compound & case & theory & remark & E_a(molecular desorption, 250 °C) in the Arrhenius rate law [eV] & log10 of the molecular desorption rate constant in s⁻¹ at 150 °C & log10 of the molecular desorption rate constant in s⁻¹ at 250 °C & log10 of the molecular desorption rate constant in s⁻¹ at 350 °C & log10 of the molecular desorption rate constant in s⁻¹ at 450 °C \\
\hline
hydroxylated monoclinic HfO2(-111) surface with 2.3 terminal and 2.3 bridging OH groups per nm² & (cyclopentadienyl)tris(dimethylamido)hafnium adsorbed, 1.31 nm² of surface per supercell & transition-state theory on ωB97M-V//r2SCAN+rVV10 & not checked against measurements & 1.47 & 4.5 & 7.9 & 10.1 & 11.8 \\